Simulation summary

With r2SCAN, we obtain for BiCaRh (Pnma, #62) an average imaginary part of the interband relative permittivity (800–2500 nm) of 26.
With r2SCAN, we obtain for Al₂Ta (Pnma, #62) an average imaginary part of the interband relative permittivity (800–2500 nm) of 28.
Calculations on Mo₂RuSi (Immm, #71) with r2SCAN yield an average imaginary part of the interband relative permittivity (800–2500 nm) of 20.
With r2SCAN, we obtain for AuIn₂Pd₉ (P4/mmm, #123) an average imaginary part of the interband relative permittivity (800–2500 nm) of 51.
Calculations on Sc3ZrNi4 (R-3m) with r2SCAN yield an average imaginary part of the interband relative permittivity (800–2500 nm) of 16.
With r2SCAN, we obtain for LaNiPdSbSn (P4/nmm, #129) an average imaginary part of the interband relative permittivity (800–2500 nm) of 23.
With r2SCAN, we obtain for B₄La₂Ni₅ (C2/m, #12) an average imaginary part of the interband relative permittivity (800–2500 nm) of 31.
Calculations on Rh4Zn3Ge (I4/mmm) with r2SCAN yield an average imaginary part of the interband relative permittivity (800–2500 nm) of 15.
Calculations on AsBa₄Br₂S (P2/m, #10) with r²SCAN+rVV10 yield an average imaginary part of the interband relative permittivity (800–2500 nm) of 0.19.
With r2SCAN, we obtain for Er₃Ga₉Pt₂ (Immm, #71) an average imaginary part of the interband relative permittivity (800–2500 nm) of 30.
With r²SCAN+rVV10, we obtain for SnTaTe₂ (P6₃/mmc, #194) an average imaginary part of the interband relative permittivity (800–2500 nm) of 17.
With r2SCAN, we obtain for As₄MoTa₄ (I4/m, #87) an average imaginary part of the interband relative permittivity (800–2500 nm) of 35.
With r2SCAN, we obtain for Cr₂Mo₃V₇ (I4/mmm, #139) an average imaginary part of the interband relative permittivity (800–2500 nm) of 46.
With r2SCAN, we obtain for Au₅Ba₂Ge (Imm2, #44) an average imaginary part of the interband relative permittivity (800–2500 nm) of 31.
Calculations on AlC₂Zr₃ MAX phase with r2SCAN yield an average imaginary part of the interband relative permittivity (800–2500 nm) of 24.
With r2SCAN, we obtain for MgTi₂V (P4/mmm, #123) an average imaginary part of the interband relative permittivity (800–2500 nm) of 40.
With r2SCAN, we obtain for B₄Nb₂Sc (Immm, #71) an average imaginary part of the interband relative permittivity (800–2500 nm) of 21.
With r2SCAN, we obtain for CrMnNi₂ (I4/mmm, #139) an average imaginary part of the interband relative permittivity (800–2500 nm) of 32.
Calculations on Ir₂Si₃Y₃ (Cmcm, #63) with r2SCAN yield an average imaginary part of the interband relative permittivity (800–2500 nm) of 22.
With r2SCAN, we obtain for C₂HoW (Pnma, #62) an average imaginary part of the interband relative permittivity (800–2500 nm) of 26.
Calculations on CoHfPt₂ (I4/mmm, #139) with r2SCAN yield an average imaginary part of the interband relative permittivity (800–2500 nm) of 16.
Calculations on Co₂Fe₄GeSi (P4̄m2, #115) with r2SCAN yield an average imaginary part of the interband relative permittivity (800–2500 nm) of 10.
With r2SCAN, we obtain for Ga₂Pt₉Ti (P4/mmm, #123) an average imaginary part of the interband relative permittivity (800–2500 nm) of 31.
With r2SCAN, we obtain for C₄GaNb₆ (Cmcm, #63) an average imaginary part of the interband relative permittivity (800–2500 nm) of 46.
Calculations on FeIr₄Ti₅ (P4/mmm, #123) with r2SCAN yield an average imaginary part of the interband relative permittivity (800–2500 nm) of 31.
With r2SCAN, we obtain for WAlGe (F222) an average imaginary part of the interband relative permittivity (800–2500 nm) of 8.1.
With r2SCAN, we obtain for HfNi₂Si₃ (I4/mmm, #139) an average imaginary part of the interband relative permittivity (800–2500 nm) of 23.
With r2SCAN, we obtain for Ga₅Zn₂ (R3̄m, #166) an average imaginary part of the interband relative permittivity (800–2500 nm) of 73.
With r2SCAN, we obtain for Pd₃RhSn₂ (Pmc2₁, #26) an average imaginary part of the interband relative permittivity (800–2500 nm) of 47.
Calculations on Ir₅RhTa₆ (Immm, #71) with r2SCAN yield an average imaginary part of the interband relative permittivity (800–2500 nm) of 13.
Calculations on Mg₂Pt₃Si₅ (Cmc2₁, #36) with r2SCAN yield an average imaginary part of the interband relative permittivity (800–2500 nm) of 36.
Calculations on Y2Ir2Si2C (C2/m) with r2SCAN yield an average imaginary part of the interband relative permittivity (800–2500 nm) of 27.